{"formula": "a-Ta72Al18N10", "case": "melt-quench model", "xc": "GGA-PBEsol", "remark": "a learned potential made the glass", "typical d_NN(N–N) [Å]": 3.52, "N-to-closest-Al separation (typ.) [Å]": 3.35, "N-to-closest-Ta separation (typ.) [Å]": 2.09, "typical d_NN(Al–Al) [Å]": 2.68, "Al-to-closest-Ta separation (typ.) [Å]": 2.66, "typical d_NN(Ta–Ta) [Å]": 2.73}